DFT results

Crystal & Symmetry & System & Theory & Remark & Result \\
\hline
CoPdNi & #44 & - & PBEsol & - & orbital moment of the most magnetic element 0.081 μB \\
FeCoPd$_{6}$ & #123 & - & rVV10 & - & orbital moment of the most magnetic element 0.084 μB; Poisson's ratio (Hill average) 0.331; longitudinal speed of sound in a polycrystal 4.854 km/s; transverse speed of sound in a polycrystal 2.439 km/s; elastic Debye temperature 330.8 K \\
PtNi7 & P-6m2 & - & LDA & - & orbital moment of the most magnetic element 0.037 μB; Poisson's ratio (Hill average) 0.346; longitudinal speed of sound in a polycrystal 5.657 km/s; transverse speed of sound in a polycrystal 2.748 km/s; elastic Debye temperature 416.5 K \\
VFeRhPt & #47 & - & LDA & doubtful & orbital moment of the most magnetic element 0.082 μB \\
NbMn2Fe & P4/mmm & on the lattice of NbRu2Fe & rVV10 & - & orbital moment of the most magnetic element 0.069 μB \\
TaMn$_{2}$Ga & #123 & +3.6% isotropic strain within the (001) plane & PBEsol & - & orbital moment of the most magnetic element 0.043 μB; energy relative to the unstrained cell 26.32 meV/atom; mean in-plane stress, positive in tension 9.425 GPa \\
ScFeC$_{2}$ & #38 & -0.8% isotropic strain within the (001) plane & r2SCAN & doubtful & orbital moment of the most magnetic element 0.042 μB; energy relative to the unstrained cell 1.086 meV/atom; mean in-plane stress, positive in tension -2.099 GPa \\
Heusler MnPd$_{2}$In & - & +1% isotropic strain within the (001) plane & PBEsol & - & orbital moment of the most magnetic element 0.011 μB; energy relative to the unstrained cell 0.250 meV/atom; mean in-plane stress, positive in tension 0.350 GPa \\
Heusler Co2MnGa & Fm-3m & -2.4% uniaxial strain along [110] & PBEsol & - & orbital moment of the most magnetic element 0.016 μB; energy relative to the unstrained cell 4.969 meV/atom; uniaxial stress, positive in tension -6.007 GPa \\
CrMn$_{2}$Co & #225 & +1.6% isotropic strain within the (110) plane & LDA & doubtful & orbital moment of the most magnetic element 0.019 μB; energy relative to the unstrained cell 7.015 meV/atom; mean in-plane stress, positive in tension 6.460 GPa \\
MnNi2Al4 & R-3m & - & r2SCAN & doubtful & orbital moment of the most magnetic element 0.008 μB \\
NbCo$_{4}$Pt & #216 & +3% isotropic strain within the (001) plane & r2SCAN & doubtful & orbital moment of the most magnetic element 0.046 μB; energy relative to the unstrained cell 20.44 meV/atom; mean in-plane stress, positive in tension 8.626 GPa \\